DFT results

Task: estimate the hybrid DFT (HSE06) result for Ba$_3$GaN$_3$ (space group P2$_1$/c).
Answer: computed direct band gap 2.47 eV and computed band-gap energy (incl. SOC) 2.38 eV

Task: estimate the G0W0@r2SCAN (with r2SCAN's spin-orbit coupling added) result for β′-As2Te3 (space group P21/m).
Answer: computed minimum direct band gap (G0W0+SOC) 0.51 eV and computed minimum direct gap minus fundamental gap from G0W0 with spin-orbit coupling 0.04 eV

Q: What does DFT (r2SCAN) give for Cs$_2$Au (space group P4$_2$/mnm) (remark: with spin-orbit coupling)?
A: The decomposition energy ΔE$_d$ (compound minus competing phases) is 46 meV per atom.

Q: What does DFT (r2SCAN) give for AgCu4Er (space group F-43m)?
A: The mass density is 10.08 g/cc, the decomposition energy ΔE$_d$ (compound minus competing phases) is -48 meV per atom and the D(E$_F$) is 0.56 per eV per atom.

Q: What does revTPSS give for Ni5ZnIn2N2 (space group I4/mmm)?
A: The magnetic moment per atom is 0.00 μB/atom.

Task: estimate the PET-MAD, by classical dynamics result for orthorhombic nickel germanide (temperature: 1100).
Answer: average linear CTE (300–1100 K, MD with a universal MLIP) 16.2 ×10⁻⁶ K⁻¹

Task: estimate the HSE06, as a correction to r2SCAN+rVV10 result for NbVO$_2$(AsO$_4$)$_2$(001) surface (space group P4/n).
Answer: IP_HSE06 9.83 eV

Q: What does DFT (r2SCAN) give for Hf$_9$SbTe$_{17}$ (space group P3m1)?
A: The magnetic moment per atom is 0.00 μB/atom.

Q: What does DFT (r2SCAN) give for iron monoaluminide (FeAl) (space group P4/mmm) (elements: metals)?
A: The lowest antisite pair formation energy is 1.08 eV.

Task: estimate the a learned potential, harmonic, on a structure that the potential relaxed and DFT didn't result for LiBaO3 (space group P-1).
Answer: minimum optical mode frequency at Γ from a machine-learning force field (MLFF, imaginary modes negative) 62 cm^-1, highest zone-centre mode wavenumber from an ML force field neglecting LO/TO splitting 878 cm^-1, lowest cell-doubling zone-boundary phonon frequency (MLIP, imaginary modes shown as negative) 30 cm^-1, frequency of the most unstable phonon mode with a machine-learned interatomic potential (negative, or 0 if all modes are stable) 0 cm^-1, MLIP maximum phonon frequency 881 cm^-1 and average vibrational frequency calculated with a machine-learned force field 299 cm^-1

Q: What does r2SCAN+rVV10 give for Na$_2$HI (space group Cmcm)?
A: The magnetic moment per atom is 0.00 μB/atom.

Task: estimate the DFT (r2SCAN) result for CoNi$_7$Si$_8$(001) surface (space group P-1) (no spin).
Answer: work function Φ 4.79 eV

Task: estimate the r2SCAN+rVV10 result for PdInTe$_4$ (space group P-1).
Answer: average volume per atom 27.4 Å3/atom

Q: What does r2SCAN+rVV10 give for Ti$_3$O(11-23) surface (space group P-31c)?
A: The surface energy σ is 2.38 J m-2.

Q: What does DFT (r2SCAN) give for Y3MnSi5 (space group P-62m)?
A: The bulk elastic modulus is 98 GPa.

Q: What does DFT (r2SCAN) give for CaAl2C2 (space group P-3m1)?
A: The computed direct band gap is 2.22 eV.

Task: estimate the r2SCAN+rVV10 result for Ge$_4$Te$_3$Se (space group R3m).
Answer: computed band gap E$_g$ 0.33 eV

Task: estimate the hybrid DFT (HSE06) result for MgAl$_2$Si$_{10}$O$_{24}$ (space group P1).
Answer: computed band gap E$_g$ 5.83 eV

Task: estimate the DFT (r2SCAN) result for NiPt(001) surface (space group Pm) (slab: large).
Answer: energy of adsorption of H$_2$O (r²SCAN meta-GGA) -0.29 eV

Task: estimate the r2SCAN+rVV10 result for HgZn$_{36}$Mn$_2$PtTe$_{40}$ (space group Pm).
Answer: average volume per atom 28.4 Å3/atom

Task: estimate the r2SCAN+rVV10 result for Mg$_2$RhCuSb$_2$(111) surface (space group I-42d).
Answer: surface energy σ 1.21 J m-2

Q: What does r2SCAN+rVV10 give for Na$_2$ZnH$_2$Te (space group Pmmn)?
A: The average volume per atom is 19.3 Å3/atom.

Q: What does DFT (r2SCAN) give for LiSn$_4$Se$_8$ (space group R3m)?
A: The magnetic moment per atom is 0.00 μB/atom.

Task: estimate the r2SCAN+rVV10 result for Cs$_2$HgBe$_{11}$NiHf$_{12}$Te$_{12}$ (space group P1).
Answer: bulk elastic modulus 39 GPa

Q: What does DFT (r2SCAN) give for SrPd$_7$ (space group P6$_3$/mmc)?
A: The ΔE$_f$ is -0.16 eV/atom.

Q: What does RPBE give for FeB-type hafnium monosilicide(210) surface?
A: The E$_{ad}$ of O using RPBE is -1.31 eV.

Task: estimate the DFT (r2SCAN) result for TiPt5Si (space group P4/mmm).
Answer: bulk elastic modulus 239 GPa

Task: estimate the r2SCAN+rVV10 result for BaSn2Te2 (space group P-3m1).
Answer: mass density 4.93 g/cc, decomposition energy ΔE$_d$ (compound minus competing phases) 160 meV per atom, cohesive energy 3.63 eV/atom and D(E$_F$) 0.07 per eV per atom

Q: What does r2SCAN+rVV10 give for Ge$_2$TeSe (space group C2/m)?
A: The ΔE$_f$ is -0.15 eV/atom.

Q: What does r2SCAN+U give for Mo2O3 (space group Pbcn)?
A: The shear modulus is 71 GPa and the Young's modulus is 191 GPa.

Q: What does derived from the study of a defect (r2SCAN, against HSE06's band edges), and from the study of self-trapping (r2SCAN, with the carrier's self-interaction removed) give for K3VO4 (space group Pnma)?
A: The energy to replace an electron hole with H⁺ is -1.38 eV.

Q: What does DFT (r2SCAN) give for Ta$_2$NbN$_3$ (space group P-62m)?
A: The ΔE$_f$ is -1.36 eV/atom.